DFT results

Crystal & System & Method & Remark & Result \\
\hline
clean Ru(0001) surface & (cyclopentadienyl)tris(dimethylamido)hafnium adsorbed on a full inhibitor layer of octylphosphonic acid (bound by OctPO3H2 → PC8H18O3* + ½ H2; 5.7 per nm²), 10 Pa gas pressure, 1.57 nm² cell & transition-state theory on optB88-vdW//r2SCAN+rVV10 & not checked against measurements; with estimated vibrations & log10 of the equilibrium fractional coverage by the intact molecule at 250 °C, ignoring reactions -9.5 \\
amorphous MoO₃ with 4.1 OH/nm² (model of the native oxide on Mo) & reaction O-H* + Ru(PhEt)(Et-chd) → O-Ru(Et-chd)(PhEt·H)* (Ru(PhEt)(Et-chd) = (1-ethyl-1,4-cyclohexadiene)(ethylbenzene)ruthenium), 10 Pa gas pressure, 1.46 nm² cell & transition-state theory on optB88-vdW//r2SCAN+rVV10 & r2SCAN+rVV10 missed its lab check on sticking probabilities; a higher saddle may lie on the way; a lower path may exist; one patch of a glass that a learned potential made; with estimated vibrations & log10(k/s⁻¹) from the adsorbed state at 250 °C -3.1 \\
La₂O₃(0001) (hexagonal, hydroxylated, 10.0 OH/nm²) & reaction [C6H6N]* + MoO2Cl2 → Cl* + [C6H6N]MoO2Cl at a full inhibitor layer of aniline (bound by aniline + OH* → C6H6N* + H2O; 3.3 per nm²), 10 Pa gas pressure, 1.20 nm² cell & transition-state theory on r2SCAN+rVV10 & not checked against measurements; from a constrained structure, not a true saddle; other bonds change too; the constraint may raise the top; the separated products may be too high; the slab has a lower form; the surface has many forms, and lower ones may exist; with estimated vibrations & log10 of the site-normalised net rate (s⁻¹) at 250 °C, parallel reactions not considered 1.1; log10 of the site-normalised net rate (s⁻¹) at 400 °C, parallel reactions not considered 0.6; log10 of the site-normalised net rate (s⁻¹) at 550 °C, parallel reactions not considered 0.2 \\
disordered RuO2 layer on Ru(0001), with 3.8 OH per nm² (a model of ruthenium's native oxide), carrying the product of O-H* + MoOCl4 → O-MoOCl3* + HCl & H2 adsorbed, 10 Pa gas pressure, 1.57 nm² cell & transition-state theory on optB88-vdW//r2SCAN+rVV10 & not checked against measurements; its electronic state is in doubt; one patch of a glass that a learned potential made & log10 of the equilibrium fractional coverage by the intact molecule at 250 °C, ignoring reactions -8.5 \\